rev-vdW-DF2 predicts that the reaction MoI4* → MoI3* + I* on Si-terminated Mo3Si(110) precovered with 14.8 H per nm² (1.35 nm² cell) (remark: the layer rearranges into a higher form than its reference, and a lower one may exist) has a Mo-I distance in the transition state (breaking bond) of 3.59 Å, a magnitude of the transition state's imaginary frequency (rigid slab) of 29 cm-1, a net Bader charge on the adsorbate in the transition state of -0.68 e and a zero-point correction to the forward barrier of -0.01 eV.